{"formula": "DyYF6", "sg": "P321", "xc": "r2SCAN", "average volume per atom [Å3/atom]": 11.4}
{"formula": "tetragonal Be2Zn3Al5As5Te5", "sg": "P-4", "xc": "r2SCAN", "modulus of rigidity (G) [GPa]": 37, "Young's modulus [GPa]": 93}
{"formula": "orthorhombic Rb2(NO2)Br", "sg": "Pbca", "xc": "r2SCAN", "self-trapping energy EST of a hole [eV]": 1.48, "depth of the hole polaron level [eV]": 3.06}
{"formula": "TlBa6Lu2Ta3O18", "sg": "I4/m", "xc": "r2SCAN", "density [g/cm^3]": 8.24, "formation energy with respect to competing phases [meV per atom]": -1}
{"formula": "orthorhombic Y5CuAgBi", "sg": "Fmmm", "xc": "PBEsol", "modulus of rigidity (G) [GPa]": 26, "Young's modulus [GPa]": 68}
{"formula": "cubic PdPbSi", "sg": "P213", "xc": "r2SCAN", "average volume per atom [Å3/atom]": 21.5}
{"formula": "orthorhombic Na2TiN2", "sg": "Ibam", "xc": "r2SCAN", "enthalpy of formation [eV/atom]": -0.89}
{"formula": "triclinic Mg4Sc5In3S16", "sg": "P1", "xc": "HSE06", "computed direct band gap [eV]": 1.86, "computed fundamental gap including spin–orbit effects [eV]": 1.83}
{"formula": "orthorhombic AcZrO2N", "sg": "Pnma", "xc": "r2SCAN", "bulk modulus B0 [GPa]": 178}
{"formula": "cubic cobalt(II,III) oxide", "expt.": "formation enthalpy = -216.3 kcal/mol, or -1.34 eV/atom (spinel, 298 K)", "xc": "r2SCAN+U", "enthalpy of formation [eV/atom]": -1.31}
{"formula": "monoclinic Mg2TaN3", "sg": "P21/c", "xc": "PBEsol", "modulus of rigidity (G) [GPa]": 142, "Young's modulus [GPa]": 338}
{"formula": "trigonal Ca4Zn2As2Te3", "sg": "P-3m1", "xc": "r2SCAN+rVV10", "modulus of rigidity (G) [GPa]": 32, "Young's modulus [GPa]": 80}